When the (110) surface of ZrAl3 [I4/mmm] (outer planes as cut: Al4/Al2Zr2/Al4/Al2Zr2 at depths of 0.0/1.4/2.8/4.3 Å, axes: 4.0 × 4.0 × 17.3 Å) is calculated with RPBE//rev-vdW-DF2 (remark: not checked against measurements), the surface formation energy (at mid-range chemical potentials) is 1.2 J/m2. When the gas-phase ion-pair dissociation e⁻ + SF4Br → SF4⁺ + Br⁻ + e⁻ is calculated with CCSD(T)//ωB97X-D3(BJ) (remark: not checked against measurements; a species has a lower, rearranged form; the neutral has a lower form), the reaction threshold energy from thermochemistry at 0 K is 7.65 eV. When the gas-phase dissociative ionization e⁻ + Zr(NMe2)(OH) → Zr(OH) + NMe2⁺ + 2 e⁻ is calculated with PBE0-D3(BJ)//ωB97X-D3(BJ) (remark: not checked against measurements; a ground state's spin is unsure; the ion is taken intact, though it has a lower isomer), the reaction threshold energy from thermochemistry at 0 K is 12.49 eV. When O_i in a-In-Ga-Zn-O (In:Ga:Zn = 1:4:1) (at a site where it rests at charge 0 as a peroxide ion, with O bonded to Ga at 1.92 Å, Ga at 1.95 Å, and O bonded to Ga at 2.03 Å, Zn at 2.06 Å) is calculated with r²SCAN (remark: a learned potential made the glass; not checked against measurements, and a related check on crystals missed; a single hole may be bound too weakly; one site in one model), the effective two-electron correlation energy (U_eff) is -0.31 eV. We ran r²SCAN on Ru substitution for Si at the (131) TB of C54 TiSi2 (substituting for Si 1.0 Å from the boundary plane, one solute atom per 0.73 nm², with a the shortest axis and c the longest) (remark: not checked against measurements) and found that its solute binding energy relative to a substitutional site in bulk TiSi2, negative if bound is -0.97 eV. When the aqueous equilibrium [Sc(H2O)7]³⁺ + NH3 ⇌ [Sc(NH3)(H2O)7]³⁺ is calculated with ωB97M-V/C-PCM//B3LYP-D4 with no outer waters (remark: the same calculation in ωB97M-V/SMD missed its lab check), the decadic logarithm of the complexation constant at 25 °C is 5.8. When La-doped wurtzite AlN with La on 33.3% of cation sites ((0001) film at -1% biaxial strain, one quasi-random Al32La16N48 cell, single domain) is calculated with LDA (remark: not checked against measurements), the stiffness coefficient C11 is 206 GPa, the stiffness coefficient C12 is 121 GPa, the stiffness coefficient C13 is 106 GPa, the stiffness coefficient C33 is 246 GPa and the stiffness coefficient C44 is 40 GPa. When a surface N atom (bonded to 3 H and Al; donating an H bond to F, donating an H bond to N; 0.1 Å above the adsorbate-free surface's top heavy atom) beside the adsorbed product of the step N-H* + WF6 → N-WF5* + HF on AlN(10-10), with one NH2 on each top Al and one H on each top N (coverage 1.08 per nm²) is calculated with PBEsol ΔSCF on r2SCAN+rVV10 geometries (remark: its lab check passed, but had no case like this; the product may have lower forms), the BE(N 1s) relative to E_vac of the surface prior to adsorption (single-line experimental calibration) is 403.98 eV and the N 1s chemical shift referenced to the substrate's own N 1s line is 3.04 eV. We ran HSE06 on wurtzite GaN with Sc on 41.7% of the cation sites, with the dopants filling whole columns along c (stress-free, Ga28Sc20N48 cell, single domain) (remark: not checked against measurements) and found that its stiffness coefficient C11 is 282 GPa, its stiffness coefficient C12 is 143 GPa, its stiffness coefficient C13 is 124 GPa, its stiffness coefficient C33 is 220 GPa and its stiffness coefficient C44 is 82 GPa. When perovskite SrHfO3 with 1 Sr substituting for Hf and 1 O vacancy per 8 formula units (lowest arrangement found, stress-free, space group P1, pseudocubic axes a ≤ b ≤ c) is calculated with r2SCAN+rVV10 (remark: not checked against measurements; includes local shifts around the defects), the average a-axis polar displacement of hafnium atoms is 0.056 Å, the mean Hf polar displacement along the b axis is 0.014 Å, the average polar displacement of Hf along c is 0.031 Å and the formal-charge ionic polarization is 11.5 μC cm⁻². When the reaction W(N(CH3)2)* → W(CH3NCH2)* + H* on Si-terminated tetragonal WSi2(112) is calculated with r2SCAN+rVV10//rev-vdW-DF2 (remark: the same calculation in rev-vdW-DF2 missed its lab check; the barrier may be too low, as DFT didn't follow the whole path), the activation energy from the adsorbed reactant is 0.93 eV. When Ag4 cluster on H-terminated Si(111) (one H per top Si atom) (lowest form found, unreacted with the surface) is calculated with HSE06+D3(BJ)//r2SCAN+rVV10 (remark: the same calculation in r2SCAN+rVV10 missed its lab check; rests on an intact structure that is metastable against reacting with the surface), the island binding energy per atom with respect to well-separated adatoms (> 0 if bound) is 0.91 eV, the mean adsorption energy per atom relative to free atoms (positive = exothermic) is 1.44 eV and the splitting energy into 2-atom + 2-atom adsorbed clusters is 1.05 eV. When HCHO* → HCO* + H* on Ni(111) is calculated with harmonic transition-state theory on r2SCAN+rVV10//rev-vdW-DF2 (remark: the same calculation in rev-vdW-DF2 missed its lab check on barriers), the lg(k_fwd/s⁻¹) at 200 °C is 10.2, the lg(k_fwd/s⁻¹) at 300 °C is 10.8, the lg(k_fwd/s⁻¹) at 400 °C is 11.2, the log10 kb (s⁻¹ per site, unit coverages) at 300 °C is 7.4 and the base-10 logarithm of the reactive sticking coefficient at 300 °C is 0.0. We ran HSE06-D3(BJ)//r2SCAN+rVV10 on the reaction CH3* + H* → CH4(g) (recombinative desorption) at two neighbouring top atoms (Ga-CH3 and Ga-H) on (0001) surface of GaN with hydrogen coverage outside the reaction site and a single indium atom in the nearest like top-layer position not bonded to that site (H on three top atoms in four, 1.05 nm² cell) (remark: not checked against measurements) and found that its overall reaction energy, products separated is 2.26 eV, its reaction energy to the adsorbed products, before desorption is 2.09 eV and its desorption energy E_des (gaseous product) is 0.18 eV. When the reaction Hf(SCH3)* + F* + CH3SH(g) → Hf(SCH3)2* + HF(g) at a top Hf atom (originally bonded to 6 F) on (100) surface of HfF4 (1.52 nm² cell) is calculated with rev-vdW-DF2//r2SCAN+rVV10 (remark: not checked against measurements; a state may be metastable), the ligand-uptake reaction energy is 0.80 eV. When the oxygen-hydrogen pair (O_i–H_i) in HZO [Pc] (polar orthorhombic phase, Hf and Zr in alternate (001) planes, charge 0, spin 1/2, about C1 symmetry, nucleus: Zr with 7 O at 2.10 to 2.24 Å, 3.6 Å from the atom with the most spin) is calculated with HSE06 (remark: this charge is never the stable one; the isotropic part is numerically unsure by about 3 MHz; the isotropic part lacks core polarization), the ⁹¹Zr Fermi contact term A_iso is 7.04 MHz.